{"formula": "LaPd2Si", "sg": "No. 63", "xc": "r²SCAN", "Si 3p PDOS per atom integrated over occupied states": 2.8, "centroid of the occupied Si 3p PDOS (EF = 0) [eV]": -3.39}
{"formula": "La3Pd3Au2", "sg": "No. 189", "xc": "r²SCAN", "Au 5d PDOS per atom integrated over occupied states": 9.5, "centroid of the occupied Au 5d PDOS (EF = 0) [eV]": -4.94}
{"formula": "La4RuIr", "sg": "No. 15", "xc": "r²SCAN", "La 5d PDOS per atom integrated over occupied states": 2.1, "centroid of the occupied La 5d PDOS (EF = 0) [eV]": -1.97, "La 4f PDOS per atom integrated over occupied states": 0.2, "centroid of the occupied La 4f PDOS (EF = 0) [eV]": -2.04, "Ru 4d PDOS per atom integrated over occupied states": 7.4, "centroid of the occupied Ru 4d PDOS (EF = 0) [eV]": -2.24}
{"formula": "Zr4NbAu3", "sg": "No. 123", "xc": "r²SCAN", "Zr 4d PDOS per atom integrated over occupied states": 3.1, "centroid of the occupied Zr 4d PDOS (EF = 0) [eV]": -1.98, "Nb 4d PDOS per atom integrated over occupied states": 4.4, "centroid of the occupied Nb 4d PDOS (EF = 0) [eV]": -1.36, "Au 5d PDOS per atom integrated over occupied states": 9.5, "centroid of the occupied Au 5d PDOS (EF = 0) [eV]": -5.23}
{"formula": "Na8SnSb4", "sg": "No. 227", "xc": "r2SCAN+rVV10", "Sn 5s PDOS per atom integrated over occupied states": 1.4, "mean energy of the filled tin 5s states measured from the valence band edge [eV]": -7.69, "Sn 5p PDOS per atom integrated over occupied states": 2.6, "Sb 5s PDOS per atom integrated over occupied states": 1.7, "mean energy of the filled antimony 5s states measured from the valence band edge [eV]": -8.11, "Sb 5p PDOS per atom integrated over occupied states": 4.4}
{"formula": "Sc5PtAl4", "sg": "No. 123", "xc": "r²SCAN", "Sc 3d PDOS per atom integrated over occupied states": 1.9, "centroid of the occupied Sc 3d PDOS (EF = 0) [eV]": -2.14, "Pt 5d PDOS per atom integrated over occupied states": 9.0, "centroid of the occupied Pt 5d PDOS (EF = 0) [eV]": -3.91, "Al 3p PDOS per atom integrated over occupied states": 2.4, "centroid of the occupied Al 3p PDOS (EF = 0) [eV]": -2.75}
{"formula": "CeBiOS2", "sg": "No. 129", "xc": "r2SCAN+rVV10", "Bi 6p PDOS per atom integrated over occupied states": 1.9, "centroid of the occupied Bi 6p PDOS (EF = 0) [eV]": -4.66, "O 2p PDOS per atom integrated over occupied states": 4.7, "centroid of the occupied O 2p PDOS (EF = 0) [eV]": -4.34, "S 3p PDOS per atom integrated over occupied states": 4.6, "centroid of the occupied S 3p PDOS (EF = 0) [eV]": -3.53}
{"formula": "LaIr2Ge2", "sg": "No. 139", "xc": "r²SCAN", "Ge 4s PDOS per atom integrated over occupied states": 1.3, "centroid of the occupied Ge 4s PDOS (EF = 0) [eV]": -9.83, "Ge 4p PDOS per atom integrated over occupied states": 2.7, "centroid of the occupied Ge 4p PDOS (EF = 0) [eV]": -4.26}
{"formula": "AgAuIn", "sg": "P4/nmm", "xc": "r²SCAN", "Ag 4d PDOS per atom integrated over occupied states": 9.8, "centroid of the occupied Ag 4d PDOS (EF = 0) [eV]": -5.02, "Au 5d PDOS per atom integrated over occupied states": 9.7, "centroid of the occupied Au 5d PDOS (EF = 0) [eV]": -4.70, "In 5s PDOS per atom integrated over occupied states": 1.4, "centroid of the occupied In 5s PDOS (EF = 0) [eV]": -5.63}
{"formula": "ThCr2B6", "sg": "Immm", "xc": "r²SCAN", "Th 6d PDOS per atom integrated over occupied states": 2.4, "centroid of the occupied Th 6d PDOS (EF = 0) [eV]": -4.29, "Th 5f PDOS per atom integrated over occupied states": 0.8, "centroid of the occupied Th 5f PDOS (EF = 0) [eV]": -1.88, "Cr 3d PDOS per atom integrated over occupied states": 5.1, "centroid of the occupied Cr 3d PDOS (EF = 0) [eV]": -2.72}
{"formula": "C14H26Mo2N3NaO17", "sg": "No. 1", "xc": "r2SCAN+U+rVV10", "N 2p PDOS per atom integrated over occupied states": 3.4, "mean energy of the filled nitrogen 2p states measured from the valence band edge [eV]": -4.87, "H 1s PDOS per atom integrated over occupied states": 0.6, "mean energy of the filled hydrogen 1s states measured from the valence band edge [eV]": -5.82}
{"formula": "La3WO6Cl3", "sg": "P63/m", "xc": "r²SCAN", "O 2p PDOS per atom integrated over occupied states": 4.8, "mean energy of the filled oxygen 2p states measured from the valence band edge [eV]": -2.01, "Cl 3p PDOS per atom integrated over occupied states": 5.4, "mean energy of the filled chlorine 3p states measured from the valence band edge [eV]": -1.53}